Calculated properties

At the rev-vdW-DF2 level, atomic boron on the stepped (211) surface of iridium (B areal density 1.4 nm⁻², minimum-energy site) (remark: this method missed its lab check on pure metals) shows a ΔE_B = E(B*) + (3/2) E(H₂, gas) − E(*) − E(BH₃, gas) of -2.15 eV.

According to LAK + defect scattering theory, the Oᵢ–Vac_Al center in rhombohedral Al₅Mo [#167] (V_Al on the 18e site) (remark: not checked against measurements) has a direction-averaged residual resistivity per atomic percent in the dilute limit of 30.9 μΩ cm per at.%.

At the HSE06-D3(BJ)//r2SCAN+rVV10 level, the reaction La* + 3 Cl* + HNMe2(g) → La vacancy + LaCl2(NMe2)(g) + HCl(g) at a top La atom (originally bonded to 8 Cl) on LaCl₃(101̄0) (surface unit cell of 1.96 nm²) (remark: r2SCAN+rVV10 missed its lab check on which materials etch) shows an overall reaction energy per atom removed of 6.35 eV.

At the RPBE//rev-vdW-DF2 level, Ru(CH2CHCHCH2)(PhEt) adsorbed on Ru(0001) (PhEt: ethylbenzene) (remark: the same calculation in rev-vdW-DF2 missed its lab check on binding energies; a bond is so stretched that an adsorbate may be little more than its pieces) shows a harmonic ΔG_ads at 200 °C, 10 Pa of 0.54 eV, a harmonic ΔG_ads at 300 °C, 10 Pa of 0.83 eV and a harmonic ΔG_ads at 400 °C, 10 Pa of 1.10 eV.

According to r2SCAN on HSE06 geometries, the point defect Ca_Al in α-aluminium oxide (charge +2, spin 3/2, about C3 symmetry, nucleus: Al with 6 O at 1.82 to 1.99 Å, 3.25 Å from the atom with the most spin, mean of 3 alike) (remark: the ground state is unsure) has a ²⁷Al quadrupolar coupling constant of 2.69 MHz and a spin-up minus spin-down electron count in the atom's Voronoi cell of -0.003 electrons.

At the ωB97X-D3(BJ) level, the gas-phase oxidative addition Ir(EtCp) + SiHCl3 → IrH(SiCl3)(EtCp) (remark: an atom bridges the metal and another atom in the product) shows a q(Ir) (Hirshfeld, product) of 0.00 e.

At the HSE06 on r2SCAN geometries level, an O atom (bonded to 1 In and 2 Zn; 2.69 Å from the defect) at interstitial H (charge -1; as H on metal; nearest metals In at 1.8 Å, In at 2.0 Å, Zn at 2.4 Å, Zn at 2.7 Å and In at 3.2 Å) in amorphous phase of In-Ga-Zn-O with 2:1:2 cation stoichiometry (remark: such values missed their lab check; a learned potential made the glass; usually not the lowest form at this charge) shows a ¹⁷O QCC (C_Q) of -3.50 MHz.

According to DD-r2SCAN, the Si_Ga–Vac_Ga center in zinc blende gallium(III) phosphide (most stable geometry for each charge state) (remark: the spin is unsure; not checked against measurements) has an acceptor level (0/1-) above E_v of 0.63 eV, a pressure coefficient of ε(0/-1) − E_V of -14 meV/GPa and a pressure coefficient of E_C − ε(0/-1) of -4 meV/GPa.

According to RPBE//r2SCAN+rVV10, the etch step (*N)SiF3 + HF(g) + H2O(g) → *NH + H2O(g) + SiF4(g) (HF breaking the last Si-N back bond, with H2O as the proton's relay; once the site has reacted with 2 HF; the site also has a dative bond to *NH2) on β-Si3N4(10-10) with 4.5 NH2 and 4.5 NH per nm² (1.32 nm² cell) (remark: r2SCAN+rVV10 missed its lab check on barriers) has an activation barrier relative to the adsorbed reactants of 1.19 eV, a ΔE‡ measured from the separated reactants of 0.49 eV, a ΔE‡_rev (adsorbed products → TS) of 1.80 eV and an overall activation energy (maximum energy rise from any state to any later state, desorption included) of 1.19 eV.

At the DFT-HSE06 level, a regular silicon-silicon bond near the interface of SiO₂ on Si₀.₅Ge₀.₅(001) biaxially strained to match silicon (1.5 Å into the Si0.5Ge0.5 from interface 1, at a site bonded to 1 Ge + 1 O + 2 Si) (remark: one site in one model; one charge is only metastable; this method missed its lab check; includes rebonding) shows a mass-weighted distortion ΔQ (+2/0) of 9.4 amu^½ Å.

At the PBEsol on HSE06 geometries level, Au on Si's site next to Ga on Si's site in diamond cubic Si [Fd-3m] (charge 0, spin 1, about C3v symmetry, nucleus: Si with 4 Si at 2.35 to 2.36 Å, 5.94 Å from the atom with the most spin, mean of 6 alike) (remark: the ground state is unsure) shows a spin-up minus spin-down electron count in the atom's Voronoi cell of 0.031 electrons.

According to HSE06 ΔSCF on r2SCAN+rVV10 geometries, a C atom (bonded to 2 F and 2 C; one of 4 alike) of intact adsorbed octafluorocyclobutane on bare anatase TiO2(101) (coverage 0.86 per nm²) (remark: its lab check passed, but had no case like this) has a C 1s core-level binding energy (CLBE, from the surface's pre-adsorption vacuum level, aligned to one measured peak) of 296.67 eV.

According to G0W0@ωB97X-D3(BJ)//ωB97X-D3(BJ), gaseous LaCl2(NHtBu) (name: (tert-butylamido)dichlorolanthanum) (remark: not checked against measurements) has an IE of occupied level 13, numbered from the top with degenerate levels merged of 16.2 eV, an IE of occupied level 14, numbered from the top with degenerate levels merged of 18.5 eV, an IE of occupied level 15, numbered from the top with degenerate levels merged of 22.7 eV, an IE of occupied level 16, numbered from the top with degenerate levels merged of 22.7 eV, an IE of occupied level 17, numbered from the top with degenerate levels merged of 23.3 eV and an IE of occupied level 18, numbered from the top with degenerate levels merged of 23.4 eV.

At the DFT-HSE06 level, the point defect Ag_Mg in cubic magnesia (MgO) [#225] (charge 0, spin 1/2, about D4h symmetry, nucleus: Ag with 6 O at 2.14 to 2.26 Å, part of the defect and with the most spin) (remark: transition-metal guests' couplings missed their lab check; the orbital term is left out, and may be large) shows a principal ¹⁰⁷Ag hyperfine coupling constant of smallest magnitude of 24.8 MHz, an intermediate-magnitude principal value of the ¹⁰⁷Ag hyperfine tensor of 133 MHz, a principal ¹⁰⁷Ag hyperfine coupling constant of largest magnitude of 133 MHz and a core-polarization part of the isotropic ¹⁰⁷Ag hyperfine coupling of 20.7 MHz.

According to LAK on r2SCAN geometries, a Zn atom (bonded to 4 O; 3.36 Å from the defect) at interstitial H (charge -1; as a hydroxyl; nearest metals Zn at 2.7 Å, In at 2.7 Å, Zn at 2.8 Å, Zn at 3.1 Å and Zn at 3.1 Å) in amorphous indium zinc oxide with an atomic In:Zn ratio of 1:2 (remark: such values missed their lab check; a learned potential made the glass; it may ionize in a larger cell; metals trap two of the electrons, and in HSE06 such forms are almost never as stable as charge +1; includes a lasting rearrangement of the glass) has a QCC C_Q for Zn-67 of 17.5 MHz.

According to optB86b-vdW on r2SCAN geometries, the point defect Ta_Mo in hexagonal molybdenum monophosphide (MoP) [#187] (remark: not checked against measurements) has a heat of solution of tantalum (references: bulk Ta and bulk Mo) of -0.33 eV.